Calculated properties

1. amorphous-phase In₂O₃, O atom (of a hydroxyl; neighbours In at 2.14 Å (which has 5 O), In at 2.25 Å (6 O); H at 0.989 Å; 0.99 Å from the defect) at interstitial H (charge +1; as a hydroxyl; nearest metals In at 2.7 Å, In at 2.7 Å, In at 2.8 Å, In at 3.1 Å and In at 3.3 Å): LAK ΔSCF on r²SCAN geometries (remark: a learned potential made the glass; includes a lasting rearrangement of the glass; without the cell's charged background, about 0.2 eV higher per unit of positive charge) O 1s core-level shift (CLS) from the mean O binding energy in the pristine film 1.38 eV
2. elementary step cyclo[CH₂CH₂CH₂CH₂CH₂CH₂]_ads → cyclo[CH₂CH₂CH₂CH₂CH₂CH]_ads + H_ads at the Si-terminated Mo₅Si₃(110) surface: r²SCAN+rVV10//rev-vdW-DF2 (remark: the same calculation in rev-vdW-DF2 missed its lab check; no saddle was found on the path) maximum energy along the proposed reaction path, relative to the adsorbed reactant 1.05 eV, top of the proposed energy profile, with the gas-phase reactant as the zero of energy 0.54 eV
3. diamond cubic Si in Fd-3m, interstitial Y, charge 0, spin 3/2, about Td symmetry, nucleus: Si with 4 Si at 2.33 to 2.35 Å, 4.56 Å from the atom with the most spin, mean of 12 alike: DD-PBE0 on HSE06 geometries (remark: the ground state is unsure; probably depends on the cell's size; the isotropic part lacks core polarization) ²⁹Si a_iso -8.20 MHz, anisotropic part b of the silicon-29 hyperfine interaction (where A∥ = a + 2b) 0.04 MHz
4. aqueous [NbO(H3SiO4)(OH)2(H2O)2], octahedral, singlet, ligand bound by 1 O, protonated at O ×3; ligand, in any protonation state: silicate: B3LYP-D4/C-PCM with 12 explicit outer waters mean Nb–O_ligand bond distance 1.993 Å, mean distance from niobium to its oxo oxygen atoms 1.737 Å, average niobium–hydroxide bond distance 1.970 Å, mean Nb–O(H2O) bond length 2.357 Å, number of H-bonds donated to outer-shell waters 8, total number of HBs accepted from the outer solvating waters 6
5. aqueous [Al(C6H6NO6)(H2O)2], octahedral, singlet, ligand bound by 1 amine N and 3 carboxyl O; ligand, in any protonation state: nitrilotriacetate: ωB97M-V/SMD//B3LYP-D4 with 12 explicit outer waters total charge on the outer waters from IAO population analysis 0.12 e
6. reaction Ir(acac)(CO)* → Ir(acac)* + CO* on Ir(111), acac: acetylacetonate: r²SCAN+rVV10//rev-vdW-DF2 (remark: this method puts whole depositions too far uphill) ΔE of reaction with adsorbates at infinite separation -0.18 eV
7. one-layer-thick 2D MoS₂, one impact of a neutral 25 eV He atom, incident at 90° to the surface plane, undeflected path 1.44 Å from one S and 1.89 Å from a second, both in the topmost layer, target temperature 0 K, depth increasing inward from the highest host atom: r²SCAN molecular dynamics (remark: one trajectory, not a mean) nearest-neighbor distance of the projectile at t = 0.4 fs 2.94 Å, nearest-neighbor distance of the projectile at t = 2.3 fs 2.40 Å, nearest-neighbor distance of the projectile at t = 4.1 fs 1.92 Å, nearest-neighbor distance of the projectile at t = 6.1 fs 1.59 Å, nearest-neighbor distance of the projectile at t = 7.3 fs 1.52 Å, nearest-neighbor distance of the projectile at t = 8.2 fs 1.54 Å
8. clean monoclinic HfO₂(1̄11) surface, C atom (bonded to 2 H and C, and to Hf of the surface; one of 2 alike) of intact adsorbed C2H4, adsorbate coverage of 0.76 per nm²: r²SCAN ΔSCF on r²SCAN+rVV10 geometries (remark: its lab check passed, but had no case like this) C 1s BE (vs. E_vac of the adsorbate-free surface, one-point calibration to experiment) 290.11 eV